DFT results

WC run on CsNa2TaSe4 (space group I-42m, #121) (remark: doubtful: it includes the strain energy of another functional's geometry) finished: ΔHf = -1.00 eV per atom
LDA run on MgSbSe2I (space group C2/m) (remark: doubtful: it includes the strain energy of another functional's geometry) finished: ΔHf = -0.80 eV per atom
r2SCAN+D3(BJ)+SOC run on Al2AsSb (space group P3m1) (remark: doubtful: it includes the strain energy of another functional's geometry) finished: ΔHf = -0.37 eV per atom
GGA-PBEsol run on La6ZnIn (space group I4/mmm, #139) finished: ΔHf = -0.18 eV per atom
SCAN+rVV10 run on Sn3Sb2As (space group I4/mmm, #139) (remark: doubtful: it includes the strain energy of another functional's geometry) finished: ΔHf = 0.02 eV per atom
r²SCAN run on Zr3Zn2O (space group P4132, #213) finished: ΔHf = -1.13 eV per atom
vdW-DF2 run on CsKTaBr4I2 (space group I-4m2) finished: ΔHf = -1.62 eV per atom
r²SCAN run on BaRu2BP (space group I4mm, #107) finished: ΔHf = -0.74 eV per atom
r²SCAN run on Ca2Pd3Sn2 (space group R3m, #160) finished: ΔHf = -0.72 eV per atom
r²SCAN run on Ra2SrPo3 (space group P-3m1) finished: ΔHf = -1.76 eV per atom
HSE run on Zr2TaNbNi4Ge8 (space group I4mm, #107) (remark: doubtful: it includes the strain energy of another functional's geometry) finished: ΔHf = -0.48 eV per atom
PET-MAD-S 1.6 (machine-learned potential) run on Na4AgCl5 (space group R-3m, #166) finished: ΔHf = -1.82 eV per atom
GGA-PBEsol run on SrCa3Ag3Pd (space group Pmm2, #25) finished: ΔHf = -0.34 eV per atom
HSE run on Ti2Se (space group C2/m) (remark: doubtful: it includes the strain energy of another functional's geometry) finished: ΔHf = -0.89 eV per atom
MACE-MPA-0 (machine-learned potential) run on La3GdCd12 (space group P-6m2, #187) finished: ΔHf = -0.31 eV per atom
r²SCAN run on KHoS2 (space group R-3m, #166) (remark: not the ground state) finished: ΔHf = -2.25 eV per atom
GAM run on VFe2Sn2Pb (space group Cmmm, #65) (remark: doubtful: it includes the strain energy of another functional's geometry) finished: ΔHf = 0.29 eV per atom
PET-MAD-S 1.6 (machine-learned potential) run on PbAl2S4 (space group P4/nbm, #125) finished: ΔHf = -1.15 eV per atom
rVV10 run on Ge3S2I2 (space group C2/m, #12), atomically thin sheet, 1 monolayer finished: ΔHf = -0.42 eV per atom
HSE run on Ti3Ir (space group Fm-3m, #225) (remark: doubtful: it includes the strain energy of another functional's geometry) finished: ΔHf = -0.53 eV per atom
optB88-vdW run on PtTe (space group P42/mmc) (remark: doubtful: it includes the strain energy of another functional's geometry) finished: ΔHf = -0.02 eV per atom
r²SCAN run on CuSn2GaO4 (space group C2/m, #12) finished: ΔHf = -1.35 eV per atom
r2SCAN+D3(BJ) run on Ni10Si2Se3S (space group Amm2, #38) finished: ΔHf = -0.45 eV per atom
WC run on SnGeSi4N8 (space group Pm) (remark: doubtful: it includes the strain energy of another functional's geometry) finished: ΔHf = -0.70 eV per atom
GGA-PBEsol run on Y3CBi (space group P4/mbm, #127) finished: ΔHf = -0.64 eV per atom
r²SCAN run on BaSr2In3Sn3H3 (space group R3, #146) finished: ΔHf = -0.53 eV per atom
vdW-DF3-opt1 run on BaCaZn2Sn2 (space group Imm2, #44) (remark: doubtful: it includes the strain energy of another functional's geometry) finished: ΔHf = -0.53 eV per atom
rVV10 run on ZrRuRhGa (space group F-43m) (remark: doubtful: it includes the strain energy of another functional's geometry) finished: ΔHf = -0.71 eV per atom
WC run on Ti3CrCN3 (space group R3m, #160) (remark: doubtful: it includes the strain energy of another functional's geometry) finished: ΔHf = -1.54 eV per atom
r²SCAN run on ScPd5Zn4 (space group P4/mmm, #123) finished: ΔHf = -0.65 eV per atom
GGA-PBEsol run on Mg5Rh6Sn (space group Cmmm, #65) finished: ΔHf = -0.51 eV per atom
GGA-PBEsol run on In4GaN5 (space group Imm2, #44) finished: ΔHf = -0.08 eV per atom